Computed values

With r2SCAN ΔSCF on r2SCAN+rVV10 geometries, we obtain for a W atom (bonded to 6 F, and to O of the surface) of intact adsorbed WF6 on amorphous HfO2 with 6.7 F per nm² (coverage 0.84 per nm²) (remark: not checked against measurements; one small patch, and a learned potential made the glass; the surface is metastable, as it has a lower form; a bond of the surface opens; less sure for a transition metal in a compound) an initial-state part of the W 4f7/2 shift (relative to W bonded to 6 F in gaseous WF6) of -1.10 eV.